DFT results

Formula & Case & Functional & Remark & Result \\
\hline
one nitrogen atom incorporated on the nickel sublattice of NiAl at 4.3 Å below the aluminum-terminated (100) face & N shifts off the site during geometry optimization & r2SCAN+rVV10 on rescaled rev-vdW-DF2 geometries & the same calculation in rev-vdW-DF2 missed its lab check on pure metals; the clean slab may be magnetic & reaction energy for substituting N for Ni, consuming NH3(g) and releasing 3/2 H2(g) and ferromagnetic Ni(s) 2.38 eV \\
one hafnium atom incorporated on the titanium sublattice of Al3Ti at 1.3 Å below the aluminum-terminated (110) face & - & rev-vdW-DF2 & this method missed its lab check on pure metals & E_sub (Hf replacing Ti, solid Hf and Ti as references) 0.11 eV \\
Al in place of one Pd atom 1.9 Å below the Pd(100) surface & - & RPBE on rescaled rev-vdW-DF2 geometries & the same calculation in rev-vdW-DF2 missed its lab check on pure metals & E_sub (Al replacing Pd, solid Al and Pd as references) -2.88 eV; solute segregation energy (zero at the corresponding site 3.9 Å deep, negative where this site is more stable) -0.11 eV \\
Sn substituting for one Mo atom at a depth of 3.0 Å in Mo(100) & - & BEEF-vdW on rescaled rev-vdW-DF2 geometries & the same calculation in rev-vdW-DF2 missed its lab check on pure metals & ΔE_sub for host + α-Sn(s) → Sn-substituted host + Mo(s) 0.61 eV; solute segregation energy (zero at the corresponding site 4.6 Å deep, negative where this site is more stable) -0.47 eV \\
Ni in place of one Si atom in the top plane of the Si-terminated tetragonal MoSi2(112) surface & Ni relaxes off the site & RPBE on rescaled rev-vdW-DF2 geometries & the same calculation in rev-vdW-DF2 missed its lab check on pure metals & E_sub (Ni replacing Si, vs. solid Si and FM solid Ni) 0.67 eV; solute segregation energy (zero at the corresponding site 4.4 Å deep, negative where this site is more stable) -1.04 eV \\
Co/Si-terminated CoSi(100) with one Si atom in the outermost plane replaced by Ge & - & r2SCAN+rVV10 on rescaled rev-vdW-DF2 geometries & the same calculation in rev-vdW-DF2 missed its lab check on pure metals; the slab may have a lower magnetic state; the clean slab may be magnetic & E_sub (Ge replacing Si, solid Ge and Si as references) 0.28 eV \\
one sulfur atom incorporated on the tantalum sublattice of Al3Ta at 1.3 Å below the aluminum-terminated (110) face & S shifts off the site during geometry optimization & r2SCAN+rVV10 on rescaled rev-vdW-DF2 geometries & the same calculation in rev-vdW-DF2 missed its lab check on pure metals; metastable, as the impurity lies over 1 eV lower away from the site & formation energy of substitutional S on the Ta site relative to H2S(g) − H2(g) and Ta(s) 2.10 eV; solute segregation energy (zero at the corresponding site 4.0 Å deep, negative where this site is more stable) 0.23 eV \\
Cu_W substitutional defect in amorphous W2N & averaged over the different sites & DFT-r2SCAN & not checked against measurements; a learned potential made the glass & substitutional energy with respect to bulk copper and bulk tungsten 0.37 eV \\
Mo substituting for one Cu atom at a depth of 1.8 Å in Cu(100) & - & r2SCAN+rVV10 on rescaled rev-vdW-DF2 geometries & the same calculation in rev-vdW-DF2 missed its lab check on pure metals & E_sub (Mo replacing Cu, solid Mo and Cu as references) 1.88 eV; solute segregation energy (zero at the corresponding site 5.4 Å deep, negative where this site is more stable) 0.02 eV \\
Cl substituting for one Rh atom at a depth of 1.2 Å in Rh(110) & Cl shifts off the site during geometry optimization & rev-vdW-DF2 & this method missed its lab check on pure metals & substitutional formation energy E_f (μ_Cl from gaseous HCl minus 1/2 H2, μ_Rh from bulk solid Rh) -0.16 eV; solute segregation energy (zero at the corresponding site 5.2 Å deep, negative where this site is more stable) -3.46 eV \\
substitutional Mo at the Ni site 5.0 Å below the Ni/Si-terminated NiSi(010) surface & indexed with b < a < c & RPBE on rescaled rev-vdW-DF2 geometries & the same calculation in rev-vdW-DF2 missed its lab check on pure metals & reaction energy for substituting Mo for Ni, consuming solid Mo and forming ferromagnetic solid Ni 1.55 eV \\
C in place of one W atom in the top plane of the W(100) surface & C relaxes off the site & r2SCAN+rVV10 on rescaled rev-vdW-DF2 geometries & the same calculation in rev-vdW-DF2 missed its lab check on pure metals; metastable, as the impurity lies lower away from the site & energy cost of replacing one tungsten atom by carbon, relative to gaseous CH4 less 2 H2 and to solid tungsten 0.98 eV; solute segregation energy (zero at the corresponding site 4.6 Å deep, negative where this site is more stable) -3.64 eV \\
one S atom replacing one Si atom 1.5 Å under the Si-terminated (111) face of CoSi2 & - & BEEF-vdW on rescaled rev-vdW-DF2 geometries & the same calculation in rev-vdW-DF2 missed its lab check on pure metals; the thin clean slab is slightly more stable with its upper planes slid & formation energy of substitutional S on the Si site relative to H2S(g) − H2(g) and Si(s) 0.99 eV; solute segregation energy (zero at the corresponding site 6.1 Å deep, negative where this site is more stable) -0.09 eV \\
Al substituting for one Si atom at a depth of 0.5 Å in Si/Ti-terminated C54-TiSi2(131) & c > b > a cell setting & rev-vdW-DF2 & this method missed its lab check on pure metals & E_sub (Al replacing Si, solid Al and Si as references) 0.08 eV; solute segregation energy (zero at the corresponding site 4.6 Å deep, negative where this site is more stable) -0.32 eV \\
S in place of one Pt atom 1.0 Å below the Si-terminated PtSi(011) surface & axes b < a < c, S relaxes off the site & RPBE on rescaled rev-vdW-DF2 geometries & the same calculation in rev-vdW-DF2 missed its lab check on pure metals & formation energy of substitutional S on the Pt site relative to H2S(g) − H2(g) and Pt(s) 0.72 eV; solute segregation energy (zero at the corresponding site 4.0 Å deep, negative where this site is more stable) -2.60 eV \\
C substituting for one Ru atom at a depth of 2.3 Å in Ru(10-11) & C shifts off the site during geometry optimization & rev-vdW-DF2 & this method missed its lab check on pure metals; metastable, as a structure with a displaced host atom lies lower & energy cost of replacing one ruthenium atom by carbon, relative to gaseous CH4 less 2 H2 and to solid ruthenium 4.28 eV; solute segregation energy (zero at the corresponding site 4.4 Å deep, negative where this site is more stable) -0.26 eV \\
Si on Ti's site in amorphous Ti42C17N41 & mean over sites & DFT-r2SCAN & not checked against measurements; a learned potential made the glass & substitutional energy with respect to bulk silicon and bulk titanium 2.46 eV \\
B in place of one N atom in the top plane of the TiN(100) surface & - & BEEF-vdW on rescaled rev-vdW-DF2 geometries & the same calculation in rev-vdW-DF2 missed its lab check on pure metals & substitution energy (B taken from gaseous BH3 minus 3/2 H2, N returned to gaseous NH3 minus 3/2 H2) 0.71 eV; solute segregation energy (zero at the corresponding site 4.3 Å deep, negative where this site is more stable) 0.12 eV \\
Sn_Ta substitutional defect in amorphous Ta4N5 & averaged over the different sites & PBEsol on r2SCAN geometries & not checked against measurements; a learned potential made the glass & substitutional energy with respect to bulk tin and bulk tantalum 3.37 eV \\
one gallium atom incorporated on the silicon sublattice in the outermost plane of the silicon-terminated (110) face of Mo3Si & - & RPBE on rescaled rev-vdW-DF2 geometries & the same calculation in rev-vdW-DF2 missed its lab check on pure metals & substitution energy of Ga for Si (Ga referenced to gas-phase GaH3 minus 3/2 H2, Si to solid Si) -0.75 eV; solute segregation energy (zero at the corresponding site 3.2 Å deep, negative where this site is more stable) -0.20 eV \\
one aluminum atom incorporated on the silicon sublattice in the outermost plane of the silicon-terminated (10-12) face of NbSi2 & - & rev-vdW-DF2 & this method missed its lab check on pure metals & E_sub (Al replacing Si, solid Al and Si as references) 0.56 eV; solute segregation energy (zero at the corresponding site 4.1 Å deep, negative where this site is more stable) 0.21 eV \\
one ruthenium atom incorporated on the tantalum sublattice of TaSi2 at 1.2 Å below the silicon-terminated (10-12) face & - & r2SCAN+rVV10 on rescaled rev-vdW-DF2 geometries & the same calculation in rev-vdW-DF2 missed its lab check on pure metals & E_sub (Ru replacing Ta, solid Ru and Ta as references) 0.11 eV; solute segregation energy (zero at the corresponding site 4.2 Å deep, negative where this site is more stable) -0.64 eV \\
substitutional Ge at the Al site 4.9 Å below the Al/Sc-terminated Al3Sc(111) surface & - & rev-vdW-DF2 & this method missed its lab check on pure metals & E_sub (Ge replacing Al, solid Ge and Al as references) 0.00 eV \\
Mg in place of one Co atom in the top plane of the ferromagnetic Co(0001) surface & Mg shifts off the site during geometry optimization & BEEF-vdW on rescaled rev-vdW-DF2 geometries & the same calculation in rev-vdW-DF2 missed its lab check on pure metals & reaction energy for substituting Mg for Co, consuming solid Mg and forming ferromagnetic solid Co -0.38 eV; solute segregation energy (zero at the corresponding site 4.0 Å deep, negative where this site is more stable) -1.11 eV \\
Sb substituting for one Al atom at a depth of 4.7 Å in Al(111) & - & BEEF-vdW on rescaled rev-vdW-DF2 geometries & the same calculation in rev-vdW-DF2 missed its lab check on pure metals & substitution energy of Sb for Al (Sb referenced to gas-phase SbH3 minus 3/2 H2, Al to solid Al) -0.14 eV \\
Ti on Ru's site in amorphous Ru80P20 & mean over sites & RPBE on r2SCAN geometries & not checked against measurements; a learned potential made the glass & substitutional energy with respect to bulk titanium and bulk ruthenium -1.71 eV \\
substitutional Ta at the Al site 2.7 Å below the Al-terminated γ-TiAl(110) surface & 4-atom cell indexing & r2SCAN+rVV10 on rescaled rev-vdW-DF2 geometries & the same calculation in rev-vdW-DF2 missed its lab check on pure metals; the slab may have a lower magnetic state & E_sub (Ta replacing Al, solid Ta and Al as references) 1.28 eV; solute segregation energy (zero at the corresponding site 5.5 Å deep, negative where this site is more stable) 0.07 eV \\
MnP-type RhSi(011) slab in which one Rh atom 0.8 Å below the Si-terminated surface is replaced by Ga & indexed with b < a < c & r2SCAN+rVV10 on rescaled rev-vdW-DF2 geometries & the same calculation in rev-vdW-DF2 missed its lab check on pure metals & substitution energy of Ga for Rh (Ga referenced to gas-phase GaH3 minus 3/2 H2, Rh to solid Rh) 0.03 eV \\
Br in place of one Al atom 2.1 Å below the Al/Ru-terminated RuAl(110) surface & - & RPBE on rescaled rev-vdW-DF2 geometries & the same calculation in rev-vdW-DF2 missed its lab check on pure metals & substitutional formation energy E_f (μ_Br from gaseous HBr minus 1/2 H2, μ_Al from bulk solid Al) 4.99 eV; solute segregation energy (zero at the corresponding site 4.2 Å deep, negative where this site is more stable) -0.02 eV \\
one germanium atom incorporated on the iridium sublattice of IrSi at 3.5 Å below the silicon-terminated (011) face & indexed with b < a < c & rev-vdW-DF2 & this method missed its lab check on pure metals; a whole plane shifted sideways, so it may depend on the slab's size & E_sub (Ge replacing Ir, solid Ge and Ir as references) 1.82 eV \\
Sn in place of one Al atom 2.2 Å below the Al/Ir-terminated IrAl(110) surface & - & rev-vdW-DF2 & this method missed its lab check on pure metals & ΔE_sub for host + α-Sn(s) → Sn-substituted host + Al(s) 2.47 eV; solute segregation energy (zero at the corresponding site 4.4 Å deep, negative where this site is more stable) -0.38 eV \\
Cu_Ta substitutional defect in amorphous Ta4N5 & averaged over the different sites & PBEsol on r2SCAN geometries & not checked against measurements; a learned potential made the glass & substitutional energy with respect to bulk copper and bulk tantalum 2.24 eV \\